1. TiN (100), bare, reaction [C4H10Si]H* + Ru(EtCp)2 → [C4H10Si]Ru(EtCp)* + EtCpH (Ru(EtCp)2 = bis(ethylcyclopentadienyl)ruthenium) at a full inhibitor layer of butylsilane (bound by SiH3(nBu) → SiC4H11* + ½ H2; 5.6 per nm²), less one molecule per cell,, 1.78 nm² surface unit cell: optB88-vdW//r2SCAN+rVV10 (remark: not checked against measurements; from a constrained structure, not a true saddle; other bonds change too) transition-state energy (relative to the separated reactants) 4.97 eV, activation barrier (from the adsorbed state) 5.81 eV
2. methylated amorphous SiO2 with 2.8 Si-CH3/nm² and 1.4 OH/nm² (model of SiOCH), reaction O-[C3H9Si]* + TiI4 → O-TiI3* + [C3H9Si]I at a full inhibitor layer of (dimethylamino)trimethylsilane (bound by SiMe3(NMe2) + H* → SiC3H9* + C2H7N; 0.7 per nm²), 1.45 nm² surface unit cell: optB88-vdW//r2SCAN+rVV10 (remark: not checked against measurements; one patch of a glass that a learned potential made; the slab may have a lower form) transition-state energy (relative to the separated reactants) 1.42 eV, activation barrier (from the adsorbed state) 2.25 eV, reaction energy (from the separated reactants to the adsorbed products) -0.68 eV, reaction energy (from the separated reactants to the separated products) -0.03 eV
3. bare Cu(111), reaction [C4H9S]* + HfCp2Me2 → Me* + [C4H9S]Hf(C5H5)2Me (HfCp2Me2 = bis(cyclopentadienyl)dimethylhafnium) at a full inhibitor layer of butanethiol (bound by BuSH → C4H9S* + ½ H2; 6.1 per nm²), less one molecule per cell,, 1.48 nm² cell, gas at 10 Pa: transition-state theory on r2SCAN+rVV10 (remark: not checked against measurements; a structure isn't fully relaxed; from a constrained structure, not a true saddle; with estimated vibrations) Arrhenius activation energy of the reaction from the adsorbed state (250 °C) 3.73 eV, log10 of the prefactor of the reaction from the adsorbed state in s⁻¹ (250 °C) 12.0, log10 of the rate constant of the reaction from the adsorbed state in s⁻¹ (250 °C) -23.9, log10 of the reaction probability per collision (250 °C) -36.7
4. bare Pt(111), HfCl4 adsorbed on a full inhibitor layer of aniline (bound by aniline → aniline*; 1.8 per nm²), 1.67 nm² cell: transition-state theory on rev-vdW-DF2//r2SCAN+rVV10 (remark: not checked against measurements; it binds more strongly between the inhibitors; rates may be too high at low temperature; with estimated vibrations) log10 of the rate constant of molecular desorption in s⁻¹ (150 °C) 4.6, log10 of the rate constant of molecular desorption in s⁻¹ (250 °C) 7.0, log10 of the rate constant of molecular desorption in s⁻¹ (350 °C) 8.6
5. clean tungsten (110) surface, reaction AlEt3 → C6H14Al* + H* (by C-H scission; AlEt3 = triethylaluminium) at a full inhibitor layer of butanethiol (bound by BuSH → C4H9S* + ½ H2; 6.1 per nm²), less one molecule per cell,, 1.48 nm² surface unit cell: rev-vdW-DF2//r2SCAN+rVV10 (remark: not checked against measurements; the inhibitors move aside, over an unknown barrier; the reference layer relaxed to a lower form) reaction energy (from the separated reactants to the adsorbed products) -0.23 eV
6. clean cobalt (0001) surface, reaction MoCl5 → MoCl5* (between the inhibitors) at a full inhibitor layer of butanal (bound by butanal → C4H7O* + ½ H2; 6.1 per nm²), less one molecule per cell,, 1.47 nm² surface unit cell: optB88-vdW//r2SCAN+rVV10 (remark: not checked against measurements; the inhibitors move aside, over an unknown barrier; the reference layer relaxed to a lower form) reaction energy (from the separated reactants to the adsorbed products) -1.22 eV
7. amorphous HfO2 with 6.7 OH/nm², reaction Ge2H6 → GeH3* + GeH3*, surface cell area 1.19 nm², p = 10 Pa: transition-state theory on ωB97M-V//r2SCAN+rVV10 (remark: r2SCAN+rVV10 missed its lab check on sticking probabilities; a lower path may exist; one patch of a glass that a learned potential made; with estimated vibrations) log10 of the rate constant of the reaction from the adsorbed state in s⁻¹ (250 °C) 0.8
8. amorphous RuO2 film on Ru(0001) bearing 3.8 OH/nm² (model of the native oxide on Ru), reaction hexyne → C6H10* (in which the surface's O-H bond parts; hexyne = 3-hexyne), 1.57 nm² surface unit cell: optB88-vdW//r2SCAN+rVV10 (remark: not checked against measurements; its electronic state is in doubt; one patch of a glass that a learned potential made) reaction energy (from the separated reactants to the adsorbed products) -3.16 eV
9. bare cubic TaN(100), distorted, reaction Ru(dmbd)(CO)3 → Ru(dmbd)(CO)2* + CO* (Ru(dmbd)(CO)3 = tricarbonyl(2,3-dimethylbutadiene)ruthenium), 1.54 nm² cell: r2SCAN+rVV10 (remark: this method missed its lab check on barriers; a lower path may exist; a structure isn't fully relaxed; an unconfirmed saddle; the ideal slab's distortion is peculiar to this cell) transition-state energy (relative to the separated reactants) -2.49 eV
10. OH-covered wurtzite CoO(0001) (5.7 bridging OH/nm²) as a model for the native oxide on Co, reaction O-H* + MoO2Cl2 → O-MoO2Cl* + HCl at a full inhibitor layer of 3-hexyne (bound by hexyne + H* → C6H11*; 2.8 per nm²), less one molecule per cell,, surface cell area 1.40 nm², p = 10 Pa: transition-state theory on optB88-vdW//r2SCAN+rVV10 (remark: not checked against measurements; other bonds change too; this method nearly closes the oxide's gap; with estimated vibrations) log10 of the net rate per site in s⁻¹, ignoring competing reactions (250 °C) 4.2, log10 of the net rate per site in s⁻¹, ignoring competing reactions (400 °C) 4.2, log10 of the net rate per site in s⁻¹, ignoring competing reactions (550 °C) 4.1
11. hydroxylated hexagonal La2O3(0001) (10.0 OH/nm²), reaction MoCl5 → MoCl4* + Cl*, surface cell area 1.20 nm², p = 10 Pa: transition-state theory on ωB97M-V//r2SCAN+rVV10 (remark: r2SCAN+rVV10 missed its lab check on sticking probabilities; a higher saddle may lie on the way; a lower path may exist; other bonds change too; the slab has a lower form; the surface has many forms, and lower ones may exist) log10 of the reverse rate constant in s⁻¹ (250 °C) 9.0
12. bare Ru(0001), reaction Ru(EtCp)2 → C14H17Ru* + H* (by C-H scission; Ru(EtCp)2 = bis(ethylcyclopentadienyl)ruthenium) at a full inhibitor layer of (dimethylamino)dimethyl(octyl)silane (bound by SiMe2(nOct)(NMe2) → SiC12H28N* + ½ H2; 1.9 per nm²), 1.57 nm² cell: rev-vdW-DF2//r2SCAN+rVV10 (remark: not checked against measurements) transition-state energy (relative to the separated reactants) 0.50 eV, activation barrier (from the adsorbed state) 1.35 eV, shift of the transition-state energy by the inhibitor (inhibited less uninhibited surface, each at its best site) 2.34 eV, reaction energy (from the separated reactants to the adsorbed products) -0.20 eV
13. bare NiSi(010) surface, indexed in Pnma with b as the shortest axis, reaction Ru(tmm)(CO)3 → Ru(tmm)(CO)2* + CO* (Ru(tmm)(CO)3 = tricarbonyl(trimethylenemethane)ruthenium) at a full inhibitor layer of butanethiol (bound by BuSH → C4H9S* + H*; 4.4 per nm²), 1.13 nm² surface unit cell: r2SCAN+rVV10 (remark: the slab has a lower form) Bader charge of the reacting Ni atom at the transition state -0.31 e, Bader charge of the reacting Ru atom at the transition state 0.81 e, Bader charge of the reacting C atom at the transition state 1.16 e
14. amorphous MoO3 with 4.1 × 10¹⁴ OH/cm² (model of Mo native oxide), bis(ethylcyclopentadienyl)ruthenium adsorbed on a full inhibitor layer of pyridine (bound by pyridine → C5H4N* + H*; 2.0 per nm²), surface cell area 1.46 nm², p = 10 Pa: transition-state theory on rev-vdW-DF2//r2SCAN+rVV10 (remark: not checked against measurements; a structure isn't fully relaxed; one patch of a glass that a learned potential made; with estimated vibrations) log10 of the equilibrium fractional coverage by the intact molecule, ignoring reactions (250 °C) -5.9
15. Si(100)-(2×1), with one OH and one H on each dimer, and every OH on the same side of the row, reaction O-[C3H9Si]* + MoCl5 → O-MoCl4* + [C3H9Si]Cl at a full inhibitor layer of (dimethylamino)trimethylsilane (bound by SiMe3(NMe2) + H* → SiC3H9* + C2H7N; 3.4 per nm²), less one molecule per cell,, 1.18 nm² cell, gas at 10 Pa: transition-state theory on r2SCAN+rVV10 (remark: not checked against measurements; an electron may have moved between the precursor and the surface; an unconfirmed saddle; its electronic state is in doubt; with estimated vibrations) log10 of the net rate per site in s⁻¹, ignoring competing reactions (250 °C) -11.2, log10 of the net rate per site in s⁻¹, ignoring competing reactions (400 °C) -9.0, log10 of the net rate per site in s⁻¹, ignoring competing reactions (550 °C) -7.6
16. TiC (100), bare, reaction Hf(NMe2)4 → Hf(NMe2)3* + NMe2* (Hf(NMe2)4 = tetrakis(dimethylamido)hafnium), surface cell area 1.21 nm², p = 10 Pa: transition-state theory on optB88-vdW//r2SCAN+rVV10 (remark: r2SCAN+rVV10 missed its lab check on sticking probabilities; crowded by its periodic images) Arrhenius activation energy of the reaction from the adsorbed state (250 °C) 1.05 eV, log10 of the rate constant of the reaction from the adsorbed state in s⁻¹ (250 °C) 3.5, log10 of the reverse rate constant in s⁻¹ (250 °C) 7.1, log10 of the forward rate per site in s⁻¹, ignoring the reverse reaction (250 °C) 3.4
17. bare C54-TiSi2(001), H2O adsorbed on a full inhibitor layer of 3-hexyne (bound by hexyne → C6H9* + H*; 2.6 per nm²), 1.57 nm² cell, gas at 10 Pa: transition-state theory on r2SCAN+rVV10 (remark: this method missed its lab check on layers' densities and losses; the slab has a lower form) log10 of the equilibrium fractional coverage by the intact molecule, ignoring reactions (250 °C) -8.6
18. Si0.5Ge0.5(100), with OH on each dimer's Si and H on its Ge, on alternate sides of the row, inhibitor layer of aniline (bound by aniline → C6H6N* + H*, opening a bond of the surface), 1.22 nm² cell: HSE06-D3(BJ)//r2SCAN+rVV10 (remark: r2SCAN+rVV10 missed its lab check on layers' densities and losses; this layer may not form) reaction energy per added molecule (from 0 to 0.8 per nm²) -0.93 eV
19. Ge(100)-(2×1):H with one H per dimer atom, reaction Ge-H* + MoF6 → Ge-MoF5* + HF, 1.28 nm² surface unit cell: r2SCAN+rVV10 H-F distance at the transition state (a bond that the reaction forms) 1.26 Å, Mo-Ge distance at the transition state (a bond that the reaction forms) 3.05 Å, Ge-H distance at the transition state (a bond that the reaction breaks) 1.76 Å, lower bound on the transition state's imaginary frequency 870 cm-1
20. amorphous Si3N4, surface groups: 4.3 NH2/nm² + 4.3 NH/nm², reaction N-H* + Ru(EtCp)2 → N-Ru(EtCp)* + EtCpH (Ru(EtCp)2 = bis(ethylcyclopentadienyl)ruthenium) at a full inhibitor layer of octylphosphonic acid (bound by OctPO3H2 + NH2* → PC8H18O3* + NH3; 4.3 per nm²), less one molecule per cell,, 1.16 nm² surface unit cell: ωB97M-V//r2SCAN+rVV10 (remark: not checked against measurements; from a constrained structure, not a true saddle; its edge-sharing tetrahedra may be unusually reactive; one patch of a glass that a learned potential made; the reference layer relaxed to a lower form; the slab has a lower form) transition-state energy (relative to the separated reactants) 6.31 eV, activation barrier (from the adsorbed state) 7.04 eV, shift of the transition-state energy by the inhibitor (inhibited less uninhibited surface, each at its best site) 4.32 eV